Simulation summary

At the r²SCAN+rVV10 level, the band of the Si-O stretch of OH bonded to Si (mixed with the motion of the slab's own bonds; one mode per cell) at the reacting site before the step O-HfCl3* + H2O → O-HfCl2(OH)* + HCl (earlier: HfCl4 binds at O-H and loses Cl as HCl) on α-cristobalite SiO2(101) surface with 4.9 single silanol groups per nm² (cell area 1.6 nm²) (remark: such values missed their lab check in r2SCAN+rVV10) shows a harmonic vibrational wavenumber ν̃ of 929 cm-1 and a ν̃_harm with H replaced by ²H of 909 cm-1.

According to r2SCAN, oxygen in an interstitial position paired with a substitutional carbon impurity at the silicon site (O_{i}–C_{Si}) in beta-trisilicon tetranitride [P63/m] (charge -2, C1 symmetry, further mode above the host's phonon bands: the only one, largest on an N with 2 Si as neighbours) (remark: further local modes may be missing) has an ω_harm of 1259 cm-1.

At the r²SCAN+rVV10 level, the band of the bend of SiH bonded to C and two Cl (2 modes per cell) at the reacting site after the step SiH2Cl2(g) → SiHCl2* + H* (at the two atoms of one dimer (bare Si and bare C)) on clean Si(001)-2×1 (2.4 nm² cell) (remark: the product may have lower forms) shows a harmonic band position averaged over modes with intensities as weights of 799 cm-1.